{"compound": "a-InGaZnO4 (low density, 5.24 g/cc)", "system": "O atom (bonded to 1 In and 2 Ga; 2.84 Å from the defect) at an O vacancy (charge 0; the missing O was bonded to 2 Ga and 2 Zn; nearest metals Ga at 1.5 Å, Ga at 1.6 Å, Zn at 2.5 Å, Zn at 3.3 Å and Zn at 3.6 Å)", "method": "r2SCAN", "remark": "not checked against measurements; a learned potential made the glass; with the core hole its sign may differ", "initial-state O 1s binding-energy shift (relative to its element's mean in the defect-free film) [eV]": 0.24, "initial-state O 1s binding-energy shift (relative to the same atom without the defect) [eV]": -0.24}
{"compound": "amorphous In-Ga-Zn oxide (In:Ga:Zn = 2:3:1)", "system": "Ga atom (bonded to 4 O; 3.32 Å from the defect) at interstitial H (charge +1; as a hydroxyl; nearest metals In at 2.7 Å, In at 2.8 Å, In at 2.9 Å, In at 2.9 Å and In at 3.0 Å)", "method": "HSE06 on r2SCAN geometries", "remark": "such values missed their lab check; a learned potential made the glass", "quadrupole coupling C_Q of ⁷¹Ga [MHz]": 12.2}
{"compound": "YRu2Si2", "space_group": "#139", "method": "PBEsol", "remark": "not checked against measurements", "product ρλ of resistivity and mean free path (constant mean free path, along a) [×10⁻¹⁶ Ω m²]": 15.3, "product ρλ of resistivity and mean free path (constant mean free path, along c) [×10⁻¹⁶ Ω m²]": 9.13, "product ρλ of resistivity and mean free path (constant mean free path, averaged over directions) [×10⁻¹⁶ Ω m²]": 12.5}
{"compound": "amorphous multicomponent oxide with In, Ga and Zn cations in a mole ratio of 1:3:6", "system": "Zn atom (bonded to 4 O; 3.70 Å from the defect) at interstitial H (charge -1; as a hydroxyl; nearest metals Zn at 2.4 Å, Zn at 2.5 Å, Zn at 2.6 Å, Ga at 2.6 Å and Zn at 3.0 Å)", "method": "r2SCAN", "remark": "such values missed their lab check; a learned potential made the glass; metals trap two of the electrons, and in HSE06 such forms are almost never as stable as charge +1; includes a lasting rearrangement of the glass", "quadrupole coupling C_Q of ⁶⁷Zn [MHz]": -13.9, "field-gradient asymmetry η": 0.55}
{"compound": "amorphous multicomponent oxide with In, Ga and Zn cations in a mole ratio of 1:1:2", "system": "Zn atom (neighbours O at 1.89, 1.90 and 2.06 Å; H at 1.71 Å; nearest metal Zn at 3.08 Å; 1.71 Å from the defect) at an O vacancy holding one H (charge +1; as H on metal; the missing O was bonded to 2 In and 2 Zn; nearest metals Zn at 1.8 Å, In at 2.1 Å, In at 2.3 Å, Zn at 2.5 Å and In at 3.1 Å)", "method": "r2SCAN ΔSCF", "remark": "not checked against measurements; a learned potential made the glass; without the cell's charged background, about 0.2 eV higher per unit of positive charge", "core-level Zn 2p binding-energy shift (relative to its element's mean in the defect-free film) [eV]": 0.29}
{"compound": "AlAs", "space_group": "#216", "system": "(111) coherent twin boundary, rotation twin", "method": "HSE06 on r2SCAN geometries", "remark": "not checked against measurements", "fault energy [mJ/m²]": 10.3}
{"compound": "Ru(0001)-p(2×2)-O (θ = 1/4, hcp sites)", "system": "surface O atom (bonded to 3 Ru, and to Hf of the adsorbate; 0.1 Å above the adsorbate-free surface's top heavy atom) beside intact adsorbed Hf(OMe)4, adsorbed at an areal density of 0.99/nm²", "method": "r2SCAN+rVV10", "shortest bond length O-Ru [Å]": 2.06, "longest bond length O-Ru [Å]": 2.08, "bond length O-Hf (to the adsorbate) [Å]": 2.20}
{"compound": "Si-terminated C49-TiSi2(021) slab (cell edges a < c < b) with adsorbed SiH2N(CH3)2", "method": "rev-vdW-DF2", "remark": "this method missed its lab check", "formation energy (against CH4(g), NH3(g), SiH4(g) and H2(g)) [eV]": 0.35}
{"compound": "a single Mo adatom on one layer of pseudomorphic Nb on Mo(110)", "method": "PBEsol", "remark": "not checked against measurements; the added element's arrangement is assumed", "hopping diffusion barrier in the easiest direction [eV]": 0.343}
{"compound": "perovskite PrAlO3", "system": "stress-free, space group R-3c, pseudocubic axes a ≤ b ≤ c", "method": "LDA", "remark": "this method missed its lab check", "lattice constant a [Å]": 3.732, "lattice constant b [Å]": 3.732, "lattice constant c [Å]": 3.732, "volume per formula unit [Å³]": 51.97}
{"compound": "w-InN", "system": "C-for-N substitution (C_N)", "method": "HSE06", "remark": "an unsure finite-size correction; this method missed its lab check on levels", "zero phonon line (hole capture at charge -1) [eV]": 0.51}
{"compound": "gaseous Nb(NtBu)(NEt2)3", "system": "name: (tert-butylimido)tris(diethylamido)niobium (TBTDEN)", "method": "ωB97M-V without VV10//ωB97X-D3(BJ)", "remark": "not checked against measurements", "mean static electronic polarizability [Å³]": 41.8}
{"compound": "Ca and V co-doped wurtzite AlN (16.7% and 8.33% of cation sites, respectively)", "system": "unstressed, disorder represented by a single Al36Ca8V4N48 quasirandom cell", "method": "r2SCAN", "longitudinal sound speed along c at open circuit [km/s]": 9.25}
{"compound": "splitting of RhCl(CO)* into co-products RhCl* and CO* on the (111) face of rhodium", "method": "harmonic transition-state theory on RPBE//rev-vdW-DF2", "remark": "an earlier saddle may be higher", "log10 of the forward rate constant in s⁻¹ (200 °C)": 6.1, "log10 of the forward rate constant in s⁻¹ (300 °C)": 7.2, "log10 of the forward rate constant in s⁻¹ (400 °C)": 8.0, "log10 of the backward rate constant in s⁻¹ (300 °C, per site at unit coverages)": 11.7}
{"compound": "p(2×2) asymmetric-dimer phase of clean Si0.5Ge0.5(100)", "system": "Mo atom (in ClMoO2; bonded to 2 O and Cl, and to Ge of the surface) of reacted MoO2Cl2 (split into ClMoO2 (on Ge and Si) and Cl (on Si)), adsorbed at an areal density of 0.82/nm²", "method": "r2SCAN ΔSCF on r2SCAN+rVV10 geometries", "remark": "its lab check passed, but had no case like this; one random arrangement of the alloy; its calibration, in a metal, may not carry over; other products may be lower; less sure, as electrons probably drifted into a level that the hole pulls down; less sure for a transition metal in a compound", "core-level Mo 3d5/2 binding energy (from the vacuum level of the adsorbate-free surface, calibrated to one measured line) [eV]": 235.13}
{"compound": "amorphous WO3 with 4.1 OH/nm² (model of the native oxide on W)", "system": "inhibitor layer of butylphosphonic acid (bound by BuPO3H2 + OH* → PC4H10O3* + H2O), cell footprint 1.46 nm²", "method": "optB88-vdW//r2SCAN+rVV10", "remark": "r2SCAN+rVV10 missed its lab check on layers' densities and losses; one more molecule would fit; one patch of a glass that a learned potential made", "reaction energy per added molecule (from 0.7 to 1.4 per nm²) [eV]": -1.24, "reaction energy per added molecule (from 1.4 to 2 per nm²) [eV]": -0.69}